Computed values

r²SCAN run on LaYRu2Co2B4 (space group C222), -0.75% uniaxial strain along [100] finished: longest distance from Co to its first shell of neighbours = 2.050 Å, mean transverse strain = 0.161 %